Crystal  Space group  System  Method  Result
TiSi2  Fddd  Ar interstitial, lowest-energy site, Ar kicks out Si and occupies its site, Ar coordinated by 5 Ti and 10 Si, host Si displaced off-lattice  r2SCAN  closest Ar-Ti contact 2.67 Å; closest Ar-Si contact 2.85 Å; distance from Ar to the nearest ideal Si lattice site (vacant) 0.26 Å
Ti5Si3  P6_3/mcm  Ar interstitial, lowest-energy site, Ar coordinated by 6 Ti  r2SCAN  closest Ar-Ti contact 2.47 Å; Ar offset from the nearest ideal Ti position 2.26 Å